Calculated properties

compound; symmetry; case; theory; remark; result
hexagonal Ru; P6₃/mmc, no. 194; substitutional Sc on the Ru site at the maximum of the generalized stacking fault energy (GSFE) curve for 1/3[-12-10] slip on the (10-10) plane; PBEsol on r²SCAN geometries; "not checked against measurements; the reference site may not be converged"; E_seg at the site nearest the fault plane, negative for binding -0.878 eV
cubic SiC; F-43m, no. 216; Al_C at the (111) extrinsic stacking fault, net charge -1 e; r²SCAN; not checked against measurements; "dopant segregation energy at the site closest to the fault plane, taken from the side of the polar fault with the lower dopant energy, negative values meaning segregation is favored 0.159 eV; dopant segregation energy at the most favorable site near the fault, taken from the side of the polar fault with the lower dopant energy, negative values meaning segregation is favored -0.006 eV"